Calculated properties

Crystal; System; Theory; Remark; Hf 4f7/2 BE shift from the substrate signal [eV]
clean (-111) face of HfO2 in the monoclinic phase; "surface Hf atom (bonded to 6 O, and to Cl of the adsorbate; 1.3 Å below the adsorbate-free surface's top heavy atom; one of 4 alike) beside reacted SiMeCl3 (split into CH3Cl2Si (on Hf and O) and Cl (on Hf)), surface coverage 0.76 nm⁻²"; PBEsol ΔSCF on r2SCAN+rVV10 geometries; "its lab check passed, but had no case like this; other products may be lower; less sure for a transition metal in a compound"; 0.13